Simulation summary

At the HSE06 level, Va_Zn⁰ in K₂ZnPo₂ (Ibam) (relative to the pure elements, supercell of 30 atoms) (remark: doubtful: it includes the strain energy of another functional's geometry) shows an energy of formation of 2.08 eV.
According to PET-OMat-S (machine-learned potential), Ru_Al⁰ in RuCoAl (F4̄3m) (relative to the pure elements, supercell of 24 atoms) has an energy of formation of 1.61 eV.
At the PBEsol level, Va_Si⁰ in In₂GeSiO₇ (Cm) (relative to the pure elements, supercell of 44 atoms) (remark: doubtful: the cell isn't fully relaxed) shows an energy of formation of 12.67 eV.
According to MACE-MPA-0 (machine-learned potential), Pd_Y⁰ in LaYPd₂ (P4/mmm) (relative to the pure elements, supercell of 32 atoms) has an energy of formation of 0.89 eV.
According to OFR2, Va_Al⁰ (site 1 of 3) in WAl₃ (Pmm2) (32-atom host supercell, Al-rich regime) (remark: doubtful: it includes the strain energy of another functional's geometry) has an energy of formation of 1.18 eV.
According to PBEsol, Cuᵢ⁰ in Ni3TeO6-type Mn₂FeWO₆ (relative to the pure elements, supercell of 40 atoms) has an energy of formation of 3.08 eV.
According to PET-OMat-S (machine-learned potential), Siᵢ⁰ in Zr₃Ni₄Si₄ (Immm) (relative to the pure elements, supercell of 33 atoms) has an energy of formation of 1.96 eV.
According to r2SCAN, Va_Ba⁰ (10-fold site) in Ba₂Cd₂Sb₃ (C2/m) (relative to the pure elements, supercell of 28 atoms) has an energy of formation of 4.41 eV.
According to SCAN, Va_Sn⁰ (next to 2 Si and 2 Sn) in Sn₄GeSi₃ (P1) (relative to the pure elements, supercell of 32 atoms) (remark: doubtful: it includes the strain energy of another functional's geometry) has an energy of formation of 1.53 eV.
At the LDA level, Va_Mo⁰ in VMoC (P3m1) (relative to the pure elements, supercell of 27 atoms) (remark: doubtful: it includes the strain energy of another functional's geometry) shows an energy of formation of 4.21 eV.
According to r2SCAN, Xeᵢ⁰ in LaBi₂O₄I (P4/mmm) (relative to the pure elements, supercell of 32 atoms) has an energy of formation of 6.46 eV.
According to BLYP, a neutral Y-on-In antisite (site 2 of 2) in CsYIn2Cl6 (R3) (30-atom cell, from the pure elements) (remark: doubtful: it includes the strain energy of another functional's geometry) has an energy of formation of 0.17 eV.